DFT results

- InGa2Al5N8 (P3m1, no. 156), neutral V_Al (site 5 of 5), 64-atom cell: DFT (r2SCAN) mean radial shift ⟨Δr⟩ of the defect's first neighbours (negative if inward) 0.220 Å, max. displacement of host atoms 0.223 Å
- HfTiIr2Co2Zn2 (P-4m2, no. 115), neutral V_Zn (site 1 of 2), 32-atom cell: DFT (r2SCAN) mean radial shift ⟨Δr⟩ of the defect's first neighbours (negative if inward) -0.005 Å, max. displacement of host atoms 0.036 Å